Calculated properties

formula; case; method; computed band gap [eV]
CrSBr; sheet; r2SCAN; 1.02